Computed values

Compound  Symmetry  Case  Theory  Remark  Result
β-Si3N4(0001) with NH2 and NH coverages of 6.0 and 6.0 nm⁻²  -  band of the N-H stretch of weakly hydrogen-bonded NH bonded to two Si (2 modes per cell) at the reacting site before the step Mo(CO)6 → Mo(CO)5* + CO, 1.5 nm² cell  r2SCAN+rVV10  such values missed their lab check in r2SCAN+rVV10; rough for a hydrogen-bonded group  anharmonic vibrational frequency in the Morse approximation 3222 cm⁻¹
tetragonal Ni2CaSi2  I4/mmm  (100) top surface, current along [010], single crystal with fully diffuse surfaces  r2SCAN + a Boltzmann size-effect model  not checked against measurements; its bulk resistivity comes from a calculation that missed its lab check  film resistivity ρ at t = 5 nm, T = 295 K 23.4 uOhm cm; film resistivity ρ at t = 10 nm, T = 295 K 18.4 uOhm cm; film resistivity ρ at t = 20 nm, T = 295 K 15.8 uOhm cm
SiClI2 adsorbed on C54-TiSi2(111) with Si termination  -  -  rev-vdW-DF2  -  shortest Si–Ti bond length between adsorbate and surface 2.57 Å; shortest bond between an Si atom of the adsorbate and an Si atom of the surface 2.79 Å; shortest I–Si bond length between adsorbate and surface 3.03 Å; intramolecular Cl–Si bond length of the adsorbed species 2.12 Å; maximum Si–I bond distance in the adsorbate 2.63 Å
clean Si(001)-2×1  -  band of the torsion of SiH2 bonded to Si (mixed with the motion of the slab's own bonds; the lower in wavenumber of 2 such; one mode per cell) at the reacting site after the step Si2H6(g) → Si2H5* + H* (at the two atoms of one dimer (bare Si and bare Ge)), 2.4 nm² cell  r2SCAN+rVV10  not checked against measurements; this method's intensities are noisy on Si and Ge, and weak ones by twofold or more; the product may have lower forms; less sure, as it couples to atoms that were held  infrared intensity I⊥ (per cell, field perpendicular to the surface plane) 0.1 km/mol
InGaZnO4:Al (R3m) at a doping concentration of 4.9×10²⁰ cm⁻³ (4% of Ga replaced)  -  crystal with Ga and Zn in separate layers, periodic array of neutral dopants, at the undoped r2SCAN lattice  DFT-r2SCAN  not checked against measurements  direction-averaged linear strain of the lattice at zero stress -0.059 %; eigenstrain along the c axis -0.025 %; in-plane lattice strain (⊥ c) on relaxing the cell -0.077 %; linear lattice strain per unit dopant concentration -1.21 Å³; theoretical lattice-strain component of ΔEg upon doping 0.006 eV
zinc-blende BP  F-43m  cobalt interstitial defect (Co(i)), in the growth that favours it most, with chemical potentials relative to the elements of -0.36 eV for Co  r2SCAN with HSE06 band edges  a lower state may be missing; not checked against measurements  formation energy at the VBM for charge state +1 2.67 eV; formation energy at the VBM for charge state 0 3.65 eV; formation energy at the VBM for charge state -1 5.17 eV; formation energy (EF = Eg/2) 3.65 eV
α-cristobalite SiO2(101) with 4.9 single silanols per nm²  -  band of the O-H stretch of hydrogen-bonded OH bonded to Si (the higher in wavenumber of 2 such; one mode per cell) at the reacting site after the step O-H* + HfCp(NMe2)3 → O-Hf(C5H5)(NMe2)2* + HNMe2, 1.6 nm² cell  DFT-PBEsol  not checked against measurements; the product may have lower forms; rough, from few k-points  per-cell infrared absorption intensity summed over x and y in the surface plane 1200 km/mol
wurtzite ZnO  P63mc  Sn migration by the interstitial mechanism, path: the lowest for long-range travel within one plane, charge +2  DFT-PBEsol  a rival form or path lies close; not checked against measurements  activation volume for migration (positive when the barrier increases with pressure) -2.2 Å³; biaxial strain sensitivity of the activation energy for migration, (001) plane, tension positive 43 meV/%; lower limit over orientations of the slope of hopping barrier versus tensile strain, uniaxial loading along [100] -1 meV/%; max. dE_m/dε over orientations (uniaxial stress ∥ [100], tensile ε > 0) 36 meV/%
the reaction Ti(NH2)Cl* → Ti(NH)Cl* + H* on N/Ti-terminated TiN(100)  -  -  r2SCAN+rVV10//rev-vdW-DF2  the same calculation in rev-vdW-DF2 missed its lab check; the barrier may be too low, as DFT didn't follow the whole path  activation energy from the adsorbed reactant 0.85 eV
Al_5 cluster adsorbed on Mo(110)  -  lowest form found, unreacted with the surface  DFT-PBEsol  the same calculation in r2SCAN+rVV10 missed its lab check  −E_form per atom of the adsorbed cluster, relative to isolated adatoms (positive = stable) 0.31 eV; energy cost of splitting off one atom as an isolated adatom 0.34 eV; excess energy per atom relative to the bulk metal -0.72 eV; cohesive energy per atom of the adsorbed cluster, including its bonding to the surface, vs. free atoms (positive = bound) 4.53 eV; energy required to break up into separate 3- and 2-atom clusters on the surface 0.51 eV
LuTe3  Cmcm  r2SCAN structure, axes a < c < b  PBEsol + Boltzmann transport with a constant mean free path  the same calculation in r2SCAN missed its lab check; without dispersion, so weakly bound layers or chains may lie too far apart; so anisotropic that a polycrystal's value can lie far from the mean; numerically unsure, as it hardly conducts in one direction  nH(295 K) from the magnitude of the mean Hall coefficient 2.24 ×10²² cm⁻³
the reaction 2 RuCp2(g) + 3 SiH4(g) → Ru2Si3(s) + 2 CpH(g) + 5 C2H4(g)  -  -  ωB97M(2) with measured sublimation enthalpies and rev-vdW-DF2's formation energy of the solid  the same calculation in ωB97M-V missed its lab check  reaction enthalpy at 298 K -1.90 eV
dissociative electron attachment to gas-phase Mg(SiH3)Cl yielding Mg(SiH3)⁻ + Cl  -  -  B2GP-PLYP-D3(BJ)//ωB97X-D3(BJ)  not checked against measurements  reaction threshold energy from thermochemistry at 0 K 3.63 eV
aqueous cleavage of the Si-As bond of SiH2(OH)-AsH2 (a cluster model of arsenic-doped silicon) by HF2⁻  -  3 further explicit waters, etchant at 1 mol/L, associative path  DLPNO-CCSD(T)/CBS//B3LYP-D4 plus ωB97M-V/SMD solvation  this method missed its lab check; the change with temperature is unreliable  base-10 logarithm of the per-bond Eyring rate in s⁻¹ at 80 °C and an etchant concentration of 1 mol L⁻¹ 4.1
cubic HfN  Fm-3m  vacancy-mediated migration of silver, on Hf's site, paired with a vacancy of Hf, rich limits set by the pure elements or spontaneous vacancies, ignoring other compounds  optB86b-vdW on r2SCAN geometries  the same calculation in r2SCAN missed its lab check; diffusion in real samples may be far faster  activation energy for diffusion including vacancy formation in the hafnium-rich limit 5.27 eV; activation energy for diffusion including vacancy formation in the nitrogen-rich limit 3.61 eV
gaseous MeSH  -  name: methanethiol  ωB97M-V//ωB97X-D3(BJ)  -  energy of the optimised cation relative to the vertically ionised molecule -0.04 eV